Calculated properties

crystal & symmetry & system & theory & remark & result \\
\hline
monoclinic hafnia & - & Sr replacing Hf, total spin moment of 0 μB in the 0 charge state and 1 μB in the -1 charge state, with a metastable structure in the 0 charge state & DD-r²SCAN & one charge is never the lowest (negative U); such values missed their lab check & vertical emission energy for radiative electron capture at charge state 0 0.72 eV \\
gallium(III) nitride (GaN) & - & Rh replacing Ga, total magnetic moment 0 μB for q = +2 and 1 μB for q = +1 & r2SCAN meta-GGA & such energies were too low in their lab check & vertical emission energy for radiative electron capture at charge state +2 1.30 eV; vertical photoionisation energy for electron release from charge state +1 2.34 eV; vertical hole photoionization energy of the defect in charge state +2 1.07 eV \\
α-quartz silicon dioxide & P3₂21 & Hg replacing Si, total spin moment of 0 μB in the 0 charge state and 1 μB in the -1 charge state, with a metastable structure in the -1 charge state & r2SCAN meta-GGA & a lower electronic state was found; such energies were too low in their lab check & vertical emission energy for radiative electron capture at charge state 0 0.12 eV; vertical photoionisation energy for electron release from charge state -1 5.93 eV; vertical PL energy, valence band hole captured by the defect at q = -1 0.68 eV; vertical hole photoionization energy of the defect in charge state 0 6.49 eV \\
HfZrO4 & Pc & Ga on Hf's site, net spin 2 μB at charge +1 and 1 μB at charge 0, in a metastable form at charge 0 & DD-r²SCAN & the same atoms are lower as another defect; such values missed their lab check & vertical emission energy for radiative electron capture at charge state +1 3.95 eV \\
corundum (aluminum oxide) & - & Ir interstitial, total magnetic moment 0 μB for q = +1 and 1 μB for q = 0 & HSE06 hybrid DFT & one charge is never the lowest (negative U); such energies were too low in their lab check & vertical emission energy for radiative electron capture at charge state +1 0.51 eV; vertical photoionisation energy for electron release from charge state 0 4.71 eV; vertical PL energy, valence band hole captured by the defect at q = 0 3.41 eV; vertical hole photoionization energy of the defect in charge state +1 7.60 eV \\
silicon (Si) & - & substitutional In atom, total magnetic moment 1 μB for q = 0 and 0 μB for q = -1 & HISS & such values missed their lab check & vertical emission energy for radiative electron capture at charge state 0 1.04 eV; vertical hole photoionization energy of the defect in charge state 0 0.38 eV \\
aluminum nitride (AlN) & - & Si replacing N, total spin moment of 0 μB in the +5 charge state and 1 μB in the +4 charge state, with a metastable structure in the +4 charge state & HISS & the same atoms are lower as another defect; it has rearranged away from the named sites; one charge is never the lowest (negative U); an unsure charge correction; such values missed their lab check & vertical emission energy for radiative electron capture at charge state +5 2.50 eV; vertical photoionisation energy for electron release from charge state +4 6.40 eV; vertical PL energy, valence band hole captured by the defect at q = +4 0.22 eV; vertical hole photoionization energy of the defect in charge state +5 4.12 eV \\
zinc-blende SiGe & F-43m & Sb on Si's site next to a vacancy of Ge, an ordered alloy, net spin 0 μB at charge -1 and 1 μB at charge -2 & HSE06 hybrid DFT & it has rearranged away from the named sites; the same atoms are lower as another defect; such energies were too low in their lab check & vertical emission energy for radiative electron capture at charge state -1 0.23 eV; vertical hole photoionization energy of the defect in charge state -1 0.87 eV \\
β-silicon nitride & P6₃/m & C interstitial, total spin moment of 1 μB in the +3 charge state and 0 μB in the +2 charge state, with a metastable structure in the +2 charge state & HISS & such values missed their lab check & vertical emission energy for radiative electron capture at charge state +3 3.82 eV; vertical hole photoionization energy of the defect in charge state +3 2.80 eV \\
m-zirconium dioxide & - & Te replacing O, O site with 4 Zr ligands, mean bond length 2.21 Å, net spin moment 0 μB when the charge is +6 and 1 μB when it is +5 & HSE06 hybrid DFT & it has rearranged away from the named sites; one charge is never the lowest (negative U); an unsure charge correction; such energies were too low in their lab check & vertical emission energy for radiative electron capture at charge state +6 1.64 eV \\
bixbyite indium(III) oxide & - & O monovacancy paired with the H interstitial, total magnetic moment 0 μB for q = +3 and 1 μB for q = +2 & HISS & one charge is never the lowest (negative U); the pair isn't bound at some charges; the host also self-traps holes; such values missed their lab check & vertical PL energy, valence band hole captured by the defect at q = +2 2.18 eV \\
IGZO (InGaZnO₄) & P2/m & S replacing O, ordered cation arrangement, at the O site with 1 Ga and 3 In nearest neighbours, mean distance 2.15 Å, net magnetization 1 μB in charge state +1 and 0 μB in charge state 0, metastable structure in charge state +1 & HISS & one charge is never the lowest (negative U); such values missed their lab check & vertical emission energy for radiative electron capture at charge state +1 1.99 eV; vertical photoionisation energy for electron release from charge state 0 4.01 eV; vertical hole photoionization energy of the defect in charge state +1 2.05 eV \\